First-principles data

## Ti2W10Al3Cu (Fmm2)
PBEsol+DMFT results
largest lasting moment of a d shell in the paramagnet: 0.115 μB
largest instantaneous moment of a d shell: 1.597 μB
mass enhancement of the quasiparticles: 1.030

## Mg1 S4 Sc1 Ti1 (Imma), F_S defect (next to 1 Mg, 1 Sc and 2 Ti), 6.25% F
PBEsol+DMFT results
largest lasting moment of a d shell in the paramagnet: 1.029 μB
largest instantaneous moment of a d shell: 1.681 μB

## Al6 Ga4 Hf1 Ti1 (I-42m)
PBEsol+DMFT results
largest lasting moment of a d shell in the paramagnet: 0.108 μB
largest instantaneous moment of a d shell: 1.653 μB
mass enhancement of the quasiparticles: 1.041

## B2 Fe4 Nb1 (Cmmm)
PBEsol+DMFT results
largest lasting moment of a d shell in the paramagnet: 0.337 μB
largest instantaneous moment of a d shell: 1.800 μB
mass enhancement of the quasiparticles: 1.454